Computed values

r2SCAN+SOC predicts that Ra$_2$PoF$_2$ (I4/mmm, tetragonal) has a VB spin splitting of 0.00 meV, a valence-band spin-splitting coefficient α of 0.00 eV Å, a conduction band spin-splitting energy of 0.00 meV and a conduction-band spin-splitting coefficient α of 0.00 eV Å.
r2SCAN predicts that Pd$_4$Au$_3$Al$_2$ (C2/m, monoclinic) has a g(E$_F$) of 0.31 per eV per atom.